Formula	Space group	Case	Functional	Remark	Highest zone-center phonon [cm⁻¹]
tetragonal LuSc3N4	P4/mmm	-	r²SCAN	without LO-TO splitting	644
C15 NbCr2	-	(001) plane strained biaxially by +1.5%, remaining dimensions unchanged	MACE-MPA-0 (machine-learned potential)	without LO-TO splitting	286
tetragonal BePbSb2	I-42d	(100) plane strained biaxially by +2%, remaining dimensions unchanged	r²SCAN	without LO-TO splitting	436
tetragonal NaLi2AuI4	I-42m	in the NaLi2AgI4 lattice	r²SCAN	without LO-TO splitting	271
La2Ag2O5	C2/m	-	PBEsol	without LO-TO splitting	566
hexagonal FrLuTe2	P6_3/mmc	-	PBEsol	without LO-TO splitting	153
monoclinic Pd2B	C2/m	in the Ni2B lattice	SevenNet-0 (machine-learned potential)	without LO-TO splitting	1128
tetragonal BaRu2Sn2	I4/mmm	-	HSE06	without LO-TO splitting	247
BeIn2SnAs2P2	C2	at 3 GPa	r²SCAN	without LO-TO splitting	561
cubic ScCo2Al	Fm-3m	in the ScCo2Sn lattice	PBEsol	without LO-TO splitting	276
ScInAl2N4	C2/m	-	PET-OMat-S (machine-learned potential)	without LO-TO splitting	630
Ni5Al3	Cmmm	+2% biaxial strain in the (010) plane	CHGNet 0.3.0 (machine-learned potential)	doubtful: it relaxed to a cell whose proportions differ from the given one's by over 8%; without LO-TO splitting	311
tetragonal Al4NPAs2	P-42m	+2% biaxial strain parallel to (001)	HSE06	without LO-TO splitting	492
trigonal GaAl2AsBi2	P3m1	-	PBEsol	without LO-TO splitting	342
tetragonal WRu2Ni	P4/mmm	-	HSE06	without LO-TO splitting	256
tetragonal Na2GaF5	P4/mmm	-	PBEsol	without LO-TO splitting	616